With PBE, we obtain for orthorhombic HfZrTaNb2N5 (Imm2, orthorhombic) (remark: doubtful: the cell and its end members may not have kept one structure) a formation energy referenced to the Imm2 phases of Zr2TaNb2N5 and Hf2TaNb2N5 of -0.086 meV atom⁻¹.